Simulation summary

Q: What does RPBE on r2SCAN geometries give for a recoil event initiated on the aluminum sublattice of AlAs [F-43m] (one 10.9 eV recoil event along [-1 1 0.2] in a 144-atom cell at 0 K, 4-fold coordinated by As, launched 43° from the vector to a bonded neighbour, initial line of flight passing 0.6 Å from the Al atom 4.0 Å ahead) (remark: not checked against measurements)?
A: The trajectory maximum of E_pot − E_pot(perfect crystal) is 8.41 eV.

Q: What does RPBE-D3//r2SCAN+rVV10 give for SiMe3(NHSiMe3) adsorbed on bare monoclinic HfO2(001) (undissociated, 0.95 molecules/nm²) (remark: not checked against measurements; the surface is metastable, as it has a lower form; at best metastable, as a reacted form is lower in r2SCAN+rVV10; a bond of the surface opens)?
A: The adsorption energy E_ads (negative = exothermic) is -1.17 eV.